We ran HSE06 hybrid DFT on GeO4Ti (space group P-42_1m) and found that its calculated energy gap is 3.25 eV.

When NbReS8Zr2 (space group Imm2) (-0.75% uniaxial strain along [001]) is calculated with r2SCAN+D3(BJ), the largest Nb–ligand distance in the first coordination shell is 2.499 Å and the ⟨ε_⊥⟩ is 0.203 %.

We ran r2SCAN meta-GGA on AgBr6Cu (space group R-3) and found that its E_form is -0.26 eV per atom.

When FeNi4PdSb (space group P4/mmm) is calculated with PBEsol+DMFT, the max. long-lived d moment (PM state) is 2.749 μ_B and the maximum equal-time d-shell moment is 2.895 μ_B.

When Nb2Ta (space group Fd-3m) is calculated with DFT-LDA, the density of states N(E) averaged over approximately E_F ± 0.2 eV is 0.815 states/eV per atom.

When O8SnTi3 (space group P2) (+0.75% uniaxial strain along [100]) is calculated with DFT (PBEsol), the reciprocal of the direction-averaged inverse hole effective mass is 2.025 m0, the total energy per atom referenced to zero strain is 0.293 meV atom⁻¹ and the σ (uniaxial, tension positive) is 1.351 GPa.

When ordered Ga0.875Al0.125Se0.625S0.375 (space group P3m1) is calculated with DFT-LDA, the calculated energy gap is 1.20 eV.

When CeGeNi (space group P6_3/mmc) is calculated with TASK, the photon energy at which the absorption coefficient reaches 10 μm⁻¹ is 0.498 eV, the reflectance (589 nm) is 53.80 %, the refractive index n (λ = 589 nm) is 3.054, the k at 589 nm is 3.164, the refractive index n (λ = 193 nm) is 1.968 and the k at 193 nm is 1.988.

When Sr3BiO6 (space group R-3) is calculated with r2SCAN meta-GGA, the a is 6.222 Å, the unit cell dimension c is 14.80 Å, the density ρ is 5.700 g cm⁻³, the nearest-neighbor distance averaged over all atoms is 2.215 Å, the min. Bi–1NN distance is 2.102 Å and the largest Bi–ligand distance in the first coordination shell is 2.102 Å.

We ran DFT-LDA on FeO4Ru (space group Imm2) and found that its total magnetic moment per atom is 0.00 μ_B/atom.

We ran r2SCAN+rVV10 on Cr2KO8RbSr (space group R3m) (+1.5% biaxial strain in the (0001) plane) and found that its conduction-band effective mass is 2.94 m0.

We ran PET-OMat-S (machine-learned potential) on CsFeH6RbZn (space group P3m1) and found that its E_form is -0.20 eV per atom.